Computed values

Q: What does DFT-PBEsol give for Pt₃Ni₅Ge₃Si₅ in Cm (at 6 GPa)?
A: The calculated band-gap energy is 0.00 eV.